Relaxed structures from a DFT study of Ti on B's site in BN (F-43m)

They can include metastable forms and reference structures, such as a clean host or a free molecule. Learned potentials proposed many of the starting structures, and made any amorphous part.

A periodic cell (B127N128Ti, charge +1), relaxed in DD-r2SCAN (22.4% exact exchange):
256
Lattice="-7.1836 7.1836 7.1836 7.1836 -7.1836 7.1836 7.1836 7.1836 -7.1836" pbc="T T T"
B 7.191 5.333 -5.333
B 5.332 7.192 -5.333
N 4.488 4.489 -4.489
N 8.084 4.458 -4.458
N 6.284 6.285 -4.484
N 4.457 8.085 -4.458
B 3.592 3.593 -3.593
B 7.182 3.574 -3.574
B 5.381 5.382 -3.582
B 3.573 7.184 -3.574
N 4.495 2.697 -2.697
N 8.079 2.686 -2.685
N 2.696 4.496 -2.697
N 6.285 4.488 -2.69
N 4.487 6.286 -2.69
N 2.685 8.08 -2.685
B 3.61 1.804 -1.804
B 7.182 1.792 -1.791
B 10.765 1.801 -1.801
B 1.803 3.611 -1.804
B 5.39 3.594 -1.793
B 8.976 3.59 -1.792
B 3.593 5.391 -1.793
B 7.182 5.387 -1.792
B 1.791 7.183 -1.791
B 5.386 7.183 -1.792
B 3.589 8.977 -1.792
B 1.8 10.766 -1.801
N 1.037 1.038 -1.038
N 4.491 0.899 -0.899
N 8.08 0.896 -0.896
N 11.666 0.898 -0.898
N 2.724 2.725 -0.901
N 6.285 2.693 -0.896
N 9.873 2.696 -0.897
N 0.898 4.493 -0.899
N 4.497 4.498 -0.896
N 8.079 4.49 -0.897
N 2.692 6.286 -0.896
N 6.286 6.287 -0.897
N 0.895 8.081 -0.896
N 4.489 8.08 -0.897
N 2.694 9.874 -0.897
N 0.897 11.668 -0.898
Ti -0.001 0 0
B 3.603 0 0
B 7.182 0 0
B 10.762 0 0
B 5.39 1.797 0.001
B 8.975 1.797 0
B 1.849 1.85 -0.008
B -0.001 3.604 0
B 3.608 3.609 0
B 7.183 3.592 0
B 1.796 5.392 0.001
B 5.391 5.392 0.001
B -0.001 7.184 0
B 3.591 7.184 0
B 1.795 8.976 0
B -0.001 10.764 0
N 4.491 -0.899 0.9
N 8.08 -0.896 0.897
N 11.666 -0.898 0.899
N 2.699 0.898 0.899
N 6.285 0.896 0.897
N 9.874 0.899 0.9
N 0.897 2.7 0.899
N 4.492 2.696 0.898
N 8.08 2.693 0.897
N -0.9 4.493 0.899
N 2.695 4.493 0.898
N 6.286 4.49 0.898
N 0.895 6.286 0.897
N 4.489 6.287 0.898
N -0.898 8.081 0.897
N 2.692 8.081 0.897
N 0.898 9.875 0.9
N -0.9 11.668 0.899
N 1.037 -1.038 1.038
N -1.039 1.038 1.038
B 3.61 -1.804 1.804
B 7.182 -1.792 1.792
B 10.764 -1.801 1.802
B 5.39 0.001 1.797
B 8.975 0 1.797
B 3.6 1.801 1.802
B 7.183 1.792 1.792
B 10.755 1.804 1.804
B -1.805 3.611 1.804
B 1.8 3.602 1.802
B 5.389 3.59 1.793
B 8.975 3.594 1.794
B -0.001 5.392 1.797
B 3.589 5.39 1.793
B 7.183 5.387 1.792
B -1.793 7.183 1.792
B 1.791 7.184 1.792
B 5.386 7.184 1.792
B -0.002 8.976 1.797
B 3.593 8.976 1.794
B -1.803 10.766 1.802
B 1.803 10.757 1.804
B 1.849 -0.008 1.851
B -0.009 1.85 1.851
N 4.495 -2.697 2.697
N 8.079 -2.686 2.686
N 2.724 -0.902 2.726
N 6.285 -0.897 2.694
N 9.873 -0.898 2.696
N 0.897 0.898 2.7
N 4.492 0.898 2.696
N 8.08 0.897 2.694
N -0.903 2.725 2.726
N 2.693 2.694 2.695
N 6.286 2.686 2.686
N 9.87 2.697 2.697
N -2.698 4.496 2.697
N 0.897 4.493 2.696
N 4.485 4.487 2.688
N 8.08 4.488 2.691
N -0.898 6.286 2.694
N 2.685 6.287 2.686
N 6.283 6.285 2.692
N -2.687 8.08 2.686
N 0.896 8.081 2.694
N 4.487 8.081 2.691
N -0.899 9.874 2.696
N 2.696 9.871 2.697
B 3.592 -3.593 3.593
B 7.182 -3.574 3.575
B 1.803 -1.804 3.611
B 5.39 -1.793 3.594
B 8.976 -1.792 3.59
B -0.001 0 3.604
B 3.608 0 3.61
B 7.182 0 3.592
B -1.805 1.804 3.611
B 1.8 1.801 3.602
B 5.389 1.792 3.59
B 8.975 1.793 3.594
B -3.594 3.593 3.593
B -0.001 3.609 3.61
B 3.59 3.591 3.591
B 7.183 3.574 3.575
B -1.794 5.391 3.594
B 1.791 5.39 3.59
B 5.379 5.38 3.573
B -3.576 7.184 3.575
B -0.001 7.184 3.592
B 3.573 7.184 3.575
B -1.793 8.977 3.59
B 1.792 8.976 3.594
N 4.488 -4.489 4.49
N 8.084 -4.458 4.459
N 2.696 -2.697 4.497
N 6.285 -2.69 4.488
N 0.898 -0.899 4.493
N 4.497 -0.897 4.498
N 8.079 -0.898 4.491
N -0.9 0.899 4.493
N 2.694 0.898 4.494
N 6.286 0.898 4.491
N -2.698 2.697 4.497
N 0.897 2.696 4.494
N 4.485 2.687 4.487
N 8.08 2.69 4.488
N -4.49 4.489 4.49
N -0.898 4.498 4.498
N 2.686 4.487 4.487
N 6.281 4.458 4.459
N -2.691 6.286 4.488
N 0.896 6.287 4.491
N 4.457 6.282 4.459
N -4.46 8.085 4.459
N -0.899 8.08 4.491
N 2.689 8.081 4.488
B 7.191 -5.333 5.334
B 7.174 5.333 5.334
B -5.335 7.192 5.334
B 5.332 7.175 5.334
B 5.381 -3.582 5.383
B 3.593 -1.793 5.392
B 7.182 -1.792 5.387
B 1.795 0.001 5.392
B 5.391 0 5.392
B -0.001 1.797 5.392
B 3.589 1.792 5.391
B 7.183 1.792 5.387
B -1.794 3.594 5.392
B 1.791 3.59 5.391
B 5.379 3.573 5.38
B -3.583 5.382 5.383
B -0.001 5.392 5.392
B 3.572 5.38 5.38
B -1.793 7.183 5.387
B 1.791 7.184 5.387
N 6.145 6.146 6.146
N 6.284 -4.484 6.286
N 4.487 -2.69 6.286
N 2.692 -0.897 6.286
N 6.286 -0.897 6.288
N 0.895 0.896 6.287
N 4.489 0.898 6.287
N -0.898 2.693 6.286
N 2.685 2.686 6.287
N 6.283 2.691 6.285
N -2.691 4.488 6.286
N 0.896 4.49 6.287
N 4.457 4.458 6.282
N -4.485 6.285 6.286
N -0.898 6.287 6.288
N 2.69 6.285 6.285
B 5.332 -5.333 7.192
B 3.573 -3.574 7.184
B 1.791 -1.792 7.184
B 5.386 -1.792 7.183
B -0.001 0 7.184
B 3.591 0 7.184
B -1.793 1.792 7.184
B 1.791 1.792 7.184
B 5.386 1.792 7.185
B -3.576 3.574 7.184
B -0.001 3.592 7.184
B 3.573 3.574 7.184
B -5.335 5.333 7.192
B 5.332 5.333 7.176
B -1.793 5.387 7.183
B 1.791 5.387 7.185
N 4.457 -4.458 8.086
N 2.685 -2.686 8.081
N 0.895 -0.896 8.081
N 4.489 -0.898 8.081
N -0.898 0.896 8.081
N 2.692 0.897 8.082
N -2.687 2.686 8.081
N 0.896 2.693 8.082
N 4.487 2.69 8.082
N -4.46 4.458 8.086
N -0.899 4.49 8.081
N 2.689 4.488 8.082
B 3.589 -1.792 8.977
B 1.795 0 8.976
B -0.002 1.797 8.976
B 3.593 1.793 8.976
B -1.793 3.59 8.977
B 1.792 3.594 8.976
N 2.695 -0.898 9.874
N 0.898 0.899 9.875
N -0.899 2.696 9.874
N 2.696 2.697 9.871
B 1.8 -1.801 10.766
B -0.001 0 10.764
B -1.803 1.801 10.766
B 1.803 1.804 10.757
N 0.897 -0.898 11.668
N -0.9 0.898 11.668

A periodic cell (B127N128Ti, net moment 1 μB), relaxed in DD-r2SCAN (22.4% exact exchange):
256
Lattice="-7.1836 7.1836 7.1836 7.1836 -7.1836 7.1836 7.1836 7.1836 -7.1836" pbc="T T T"
B 7.213 5.347 -5.347
N 8.089 4.454 -4.453
N 6.287 6.29 -4.488
B 3.597 3.598 -3.597
B 7.187 3.577 -3.576
B 5.388 5.39 -3.591
B 5.373 8.99 -3.573
N 4.501 2.702 -2.701
N 8.08 2.685 -2.684
N 11.675 2.69 -2.69
N 2.7 4.5 -2.7
N 6.288 4.491 -2.692
N 4.488 6.288 -2.691
N 2.68 8.082 -2.681
N 6.282 8.084 -2.691
N 4.482 9.884 -2.683
B 3.613 1.808 -1.808
B 7.184 1.792 -1.792
B 10.769 1.795 -1.795
B 1.808 3.61 -1.806
B 5.394 3.598 -1.797
B 8.978 3.588 -1.79
B 3.596 5.394 -1.796
B 7.184 5.388 -1.795
B 1.789 7.185 -1.79
B 5.386 7.185 -1.794
B 3.586 8.98 -1.79
B 1.794 10.775 -1.794
N 1.075 1.057 -1.056
N 4.495 0.901 -0.9
N 8.079 0.896 -0.896
N 11.662 0.896 -0.896
N 2.738 2.736 -0.905
N 6.286 2.695 -0.897
N 9.871 2.695 -0.895
N 0.9 4.492 -0.9
N 4.501 4.502 -0.898
N 8.079 4.491 -0.897
N 2.693 6.287 -0.897
N 6.287 6.289 -0.898
N 0.894 8.082 -0.895
N 4.489 8.081 -0.897
N 2.694 9.875 -0.895
N 0.894 11.672 -0.893
Ti -0.001 0 0
B 3.6 0 0
B 7.182 0 0
B 10.765 0 0
B 1.848 1.844 -0.029
B 5.39 1.797 -0.001
B 8.975 1.797 0.002
B 12.517 1.844 0.03
B -0.001 3.594 0
B 3.611 3.611 -0.004
B 7.183 3.593 0
B 10.754 3.611 0.005
B 1.795 5.389 -0.001
B 5.392 5.393 -0.001
B -0.001 7.184 0
B 3.591 7.184 0
B 1.795 8.978 0.002
B -0.001 10.773 0
N 4.495 -0.901 0.901
N 8.079 -0.896 0.897
N 11.662 -0.897 0.897
N 2.703 0.896 0.897
N 6.286 0.896 0.897
N 9.87 0.901 0.901
N 0.894 2.695 0.894
N 4.494 2.695 0.896
N 8.079 2.695 0.898
N 11.627 2.736 0.906
N 2.694 4.492 0.896
N 6.286 4.491 0.898
N 9.864 4.502 0.899
N 0.894 6.286 0.896
N 4.489 6.286 0.897
N -0.897 8.082 0.896
N 2.693 8.081 0.898
N 6.287 8.079 0.898
N 0.9 9.875 0.9
N 1.075 -1.057 1.057
N 13.29 1.057 1.057
B 3.613 -1.808 1.809
B 7.184 -1.792 1.793
B 10.769 -1.795 1.796
B 1.848 -0.03 1.844
B 5.39 -0.001 1.797
B 8.975 0.001 1.797
B 12.517 0.03 1.844
B -0.032 1.836 1.837
B 3.596 1.795 1.796
B 7.181 1.792 1.793
B 10.752 1.808 1.809
B 1.794 3.592 1.795
B 5.387 3.588 1.791
B 8.971 3.598 1.797
B -0.003 5.389 1.796
B 3.586 5.387 1.79
B 7.181 5.388 1.796
B -1.792 7.185 1.791
B 1.789 7.183 1.791
B 5.386 7.182 1.795
B 0 8.979 1.796
B 3.596 8.974 1.797
B -1.796 10.775 1.795
B 1.808 10.757 1.807
N 4.501 -2.702 2.702
N 8.08 -2.685 2.685
N 11.675 -2.69 2.691
N 2.738 -0.905 2.736
N 6.286 -0.898 2.695
N 9.871 -0.896 2.696
N 0.894 0.893 2.696
N 4.494 0.896 2.696
N 8.079 0.898 2.695
N 11.627 0.905 2.736
N -0.908 2.73 2.73
N 2.69 2.69 2.691
N 6.285 2.685 2.685
N 9.864 2.702 2.702
N -2.702 4.5 2.701
N 0.894 4.491 2.693
N 4.482 4.483 2.684
N 8.077 4.491 2.693
N -0.898 6.286 2.693
N 2.68 6.285 2.682
N 6.282 6.284 2.692
N -2.682 8.082 2.682
N 0.896 8.081 2.693
N 4.488 8.079 2.692
N -0.896 9.876 2.693
N 2.7 9.867 2.701
B 3.597 -3.598 3.598
B 7.187 -3.577 3.577
B 1.808 -1.806 3.611
B 5.394 -1.797 3.598
B 8.978 -1.791 3.589
B -0.001 0 3.595
B 3.611 -0.004 3.611
B 7.182 0 3.593
B 10.754 0.004 3.611
B 1.794 1.794 3.593
B 5.387 1.791 3.589
B 8.971 1.797 3.598
B -3.599 3.598 3.598
B -0.006 3.607 3.607
B 3.585 3.586 3.587
B 7.178 3.577 3.577
B -1.797 5.393 3.596
B 1.788 5.387 3.586
B 5.373 5.377 3.574
B -3.573 7.188 3.574
B -0.001 7.184 3.591
B 3.571 7.179 3.574
B -1.79 8.981 3.586
B 1.794 8.974 3.596
B 5.388 8.978 3.592
N 4.444 6.278 4.448
N -4.446 8.089 4.448
N 8.089 -4.454 4.454
N 2.7 -2.7 4.5
N 6.288 -2.693 4.491
N 0.9 -0.9 4.492
N 4.501 -0.899 4.503
N 8.079 -0.897 4.491
N 2.694 0.895 4.492
N 6.286 0.897 4.491
N 0.894 2.693 4.491
N 4.482 2.684 4.484
N 8.077 2.693 4.491
N -4.494 4.493 4.494
N -0.899 4.499 4.5
N 2.68 4.482 4.483
N 6.276 4.454 4.454
N -2.69 6.288 4.489
N 0.895 6.286 4.489
N -0.897 8.082 4.489
N 2.688 8.08 4.489
N 6.287 8.077 4.489
B 7.213 -5.347 5.348
B 7.152 5.347 5.348
B -5.336 7.213 5.34
B 5.334 7.154 5.34
B 5.388 -3.591 5.39
B 3.596 -1.796 5.394
B 7.184 -1.795 5.389
B 1.795 -0.001 5.389
B 5.392 -0.001 5.394
B -0.003 1.795 5.389
B 3.586 1.79 5.388
B 7.181 1.795 5.389
B -1.797 3.595 5.393
B 1.788 3.586 5.387
B 5.373 3.573 5.378
B -3.588 5.388 5.389
B -0.002 5.391 5.392
B 3.568 5.375 5.376
B -1.794 7.185 5.387
B 1.791 7.183 5.387
N 6.107 6.127 6.127
N 6.287 -4.488 6.291
N 4.488 -2.692 6.289
N 2.693 -0.897 6.287
N 6.287 -0.898 6.289
N 0.894 0.895 6.286
N 4.489 0.897 6.287
N -0.898 2.693 6.287
N 2.68 2.682 6.285
N 6.282 2.692 6.284
N 4.444 4.448 6.279
N -2.69 4.488 6.288
N 0.895 4.489 6.286
N -4.481 6.287 6.288
N -0.898 6.287 6.288
N 2.686 6.283 6.283
B 1.789 -1.79 7.185
B 5.386 -1.795 7.185
B -0.001 0 7.184
B 3.591 0 7.184
B -1.792 1.79 7.185
B 1.789 1.79 7.183
B 5.386 1.795 7.183
B -3.573 3.573 7.188
B -0.001 3.591 7.184
B 3.57 3.573 7.18
B -5.336 5.34 7.214
B 5.334 5.34 7.154
B -1.794 5.387 7.185
B 1.791 5.387 7.183
N 6.282 -2.692 8.084
N 0.894 -0.895 8.082
N 4.489 -0.897 8.081
N 2.693 0.897 8.081
N -2.682 2.682 8.083
N 0.896 2.693 8.081
N 4.488 2.692 8.079
N -4.446 4.448 8.089
N -0.897 4.489 8.082
N 2.688 4.488 8.08
N 6.287 4.488 8.077
B 5.373 -3.573 8.99
B 3.586 -1.79 8.98
B 1.795 0.001 8.979
B 0 1.795 8.979
B 3.596 1.796 8.974
B -1.79 3.586 8.981
B 1.794 3.595 8.975
N 2.694 -0.895 9.876
N 0.9 0.9 9.876
N -0.896 2.693 9.877
N 2.7 2.7 9.868
B 1.794 -1.794 10.775
B -0.001 0 10.773
B 1.808 1.806 10.757
N 0.894 -0.893 11.673

A periodic cell (B127N128Ti, charge -1, net moment 2 μB), relaxed in DD-r2SCAN (22.4% exact exchange):
256
Lattice="-7.1836 7.1836 7.1836 7.1836 -7.1836 7.1836 7.1836 7.1836 -7.1836" pbc="T T T"
B 7.229 5.348 -5.347
B 5.347 7.23 -5.348
N 4.495 4.496 -4.496
N 6.29 6.291 -4.486
N 8.092 4.44 -4.439
N 4.439 8.093 -4.439
B 3.601 3.602 -3.601
B 7.191 3.573 -3.573
B 5.393 5.395 -3.596
B 3.572 7.192 -3.573
N 4.504 2.704 -2.704
N 8.082 2.679 -2.679
N 2.703 4.505 -2.704
N 6.289 4.49 -2.691
N 4.489 6.291 -2.691
N 2.678 8.083 -2.679
B 3.611 1.811 -1.811
B 7.185 1.79 -1.79
B 10.779 1.789 -1.788
B 1.81 3.612 -1.811
B 5.395 3.599 -1.798
B 8.981 3.585 -1.787
B 3.598 5.396 -1.798
B 7.185 5.388 -1.796
B 1.789 7.186 -1.79
B 5.387 7.186 -1.796
B 3.583 8.982 -1.787
B 1.788 10.78 -1.789
N 1.086 1.087 -1.087
N 4.493 0.902 -0.901
N 8.08 0.895 -0.894
N 11.669 0.892 -0.892
N 2.743 2.744 -0.909
N 6.286 2.694 -0.897
N 9.874 2.694 -0.893
N 0.901 4.494 -0.901
N 4.503 4.504 -0.899
N 8.08 4.49 -0.896
N 2.693 6.288 -0.897
N 6.288 6.289 -0.897
N 0.894 8.081 -0.894
N 4.488 8.081 -0.896
N 2.692 9.875 -0.893
N 0.891 11.67 -0.892
Ti -0.001 0 0.001
B 3.588 0 0
B 7.182 0 0
B 10.777 0 0
B 1.835 1.836 -0.046
B 5.386 1.796 -0.002
B 8.979 1.796 0.003
B -0.001 3.589 0
B 3.609 3.61 -0.008
B 7.182 3.592 0
B 1.794 5.387 -0.002
B 5.392 5.393 -0.002
B -0.001 7.184 0
B 3.591 7.184 0
B 1.794 8.98 0.003
B -0.001 10.778 0
N 4.493 -0.902 0.902
N 8.08 -0.895 0.895
N 11.669 -0.892 0.893
N 2.696 0.892 0.893
N 6.285 0.895 0.895
N 9.872 0.902 0.902
N 0.891 2.698 0.893
N 4.491 2.693 0.894
N 8.079 2.694 0.898
N -0.903 4.494 0.902
N 2.692 4.492 0.894
N 6.285 4.49 0.897
N 0.894 6.286 0.895
N 4.488 6.286 0.897
N -0.896 8.081 0.895
N 2.693 8.08 0.898
N 0.901 9.873 0.902
N -0.894 11.67 0.893
N 1.086 -1.087 1.088
N -1.089 1.087 1.088
B 3.611 -1.811 1.812
B 7.185 -1.79 1.791
B 10.779 -1.789 1.79
B 1.835 -0.046 1.836
B 5.386 -0.003 1.796
B 8.979 0.003 1.796
B -0.047 1.836 1.836
B 3.586 1.789 1.79
B 7.18 1.79 1.791
B 10.754 1.811 1.812
B -1.812 3.612 1.812
B 1.788 3.587 1.79
B 5.384 3.585 1.788
B 8.97 3.599 1.799
B -0.004 5.387 1.796
B 3.583 5.385 1.788
B 7.18 5.388 1.797
B -1.791 7.186 1.791
B 1.789 7.181 1.791
B 5.387 7.181 1.797
B 0.002 8.98 1.796
B 3.598 8.972 1.799
B -1.79 10.78 1.79
B 1.81 10.755 1.812
N 4.504 -2.704 2.705
N 8.082 -2.679 2.68
N 2.743 -0.909 2.744
N 6.286 -0.898 2.695
N 9.874 -0.893 2.694
N 0.891 0.892 2.698
N 4.491 0.893 2.694
N 8.079 0.898 2.695
N -0.91 2.744 2.744
N 2.686 2.687 2.688
N 6.283 2.679 2.68
N 9.861 2.704 2.705
N -2.705 4.505 2.705
N 0.892 4.492 2.694
N 4.478 4.479 2.679
N 8.076 4.49 2.692
N -0.899 6.288 2.695
N 2.678 6.284 2.68
N 6.281 6.282 2.69
N -2.68 8.083 2.68
N 0.897 8.08 2.695
N 4.489 8.077 2.692
N -0.894 9.875 2.694
N 2.703 9.863 2.705
B 3.601 -3.602 3.602
B 7.191 -3.573 3.574
B 1.81 -1.811 3.612
B 5.395 -1.799 3.6
B 8.981 -1.788 3.585
B -0.001 0 3.59
B 3.609 -0.009 3.611
B 7.183 0 3.592
B -1.812 1.811 3.612
B 1.788 1.789 3.588
B 5.384 1.788 3.585
B 8.97 1.799 3.6
B -3.603 3.602 3.602
B -0.01 3.61 3.611
B 3.581 3.582 3.582
B 7.174 3.573 3.574
B -1.8 5.396 3.6
B 1.787 5.385 3.585
B 5.371 5.373 3.572
B -3.574 7.192 3.574
B -0.001 7.184 3.592
B 3.572 7.175 3.574
B -1.789 8.982 3.585
B 1.798 8.972 3.6
N 8.092 -4.44 4.44
N 6.273 4.44 4.44
N 4.439 6.275 4.44
N -4.441 8.093 4.44
N 4.495 -4.496 4.497
N 2.703 -2.704 4.505
N 6.289 -2.691 4.491
N 0.901 -0.902 4.495
N 4.503 -0.9 4.505
N 8.08 -0.896 4.49
N -0.903 0.902 4.495
N 2.692 0.893 4.493
N 6.285 0.896 4.49
N -2.705 2.704 4.505
N 0.892 2.693 4.493
N 4.478 2.679 4.48
N 8.076 2.691 4.491
N -4.498 4.496 4.497
N -0.901 4.504 4.505
N 2.678 4.479 4.48
N -2.693 6.291 4.491
N 0.895 6.286 4.49
N -0.897 8.081 4.49
N 2.69 8.077 4.491
B 7.229 -5.348 5.348
B 7.136 5.348 5.348
B 5.347 7.137 5.349
B -5.349 7.23 5.348
B 5.393 -3.596 5.395
B 3.598 -1.799 5.396
B 7.185 -1.796 5.389
B 1.794 -0.003 5.388
B 5.392 -0.002 5.394
B -0.004 1.796 5.388
B 3.583 1.788 5.385
B 7.18 1.796 5.389
B -1.8 3.599 5.396
B 1.787 3.585 5.385
B 5.371 3.572 5.373
B -3.598 5.395 5.395
B -0.003 5.393 5.394
B 3.571 5.373 5.373
B -1.797 7.186 5.389
B 1.795 7.181 5.389
N 6.095 6.096 6.097
N 6.29 -4.486 6.292
N 4.489 -2.691 6.291
N 2.693 -0.898 6.288
N 6.288 -0.898 6.289
N 0.894 0.895 6.286
N 4.488 0.896 6.286
N -0.899 2.694 6.288
N 2.678 2.679 6.284
N 6.281 2.69 6.282
N 4.439 4.44 6.275
N -2.693 4.49 6.291
N 0.895 4.49 6.286
N -4.487 6.291 6.292
N -0.899 6.289 6.289
N 2.688 6.282 6.282
B 5.347 5.348 7.138
B 5.347 -5.348 7.23
B 3.572 -3.573 7.193
B 1.789 -1.79 7.186
B 5.387 -1.796 7.187
B -0.001 0 7.184
B 3.591 0 7.184
B -1.791 1.79 7.186
B 1.789 1.79 7.182
B 5.387 1.796 7.181
B -3.574 3.573 7.193
B -0.001 3.592 7.184
B 3.572 3.573 7.176
B -5.349 5.348 7.23
B -1.797 5.388 7.187
B 1.795 5.388 7.181
N 4.439 -4.44 8.093
N 2.678 -2.679 8.084
N 0.894 -0.895 8.082
N 4.488 -0.896 8.082
N -0.896 0.895 8.082
N 2.693 0.898 8.08
N -2.68 2.679 8.084
N 0.897 2.694 8.08
N 4.489 2.691 8.077
N -4.441 4.44 8.093
N -0.897 4.49 8.082
N 2.69 4.49 8.077
B 3.583 -1.788 8.983
B 1.794 0.003 8.98
B 0.002 1.796 8.98
B 3.598 1.799 8.972
B -1.789 3.585 8.983
B 1.798 3.599 8.972
N 2.692 -0.893 9.876
N 0.901 0.902 9.874
N -0.894 2.694 9.876
N 2.703 2.704 9.863
B 1.788 -1.789 10.781
B -0.001 0 10.779
B -1.79 1.789 10.781
B 1.81 1.811 10.756
N 0.891 -0.892 11.67
N -0.894 0.892 11.67
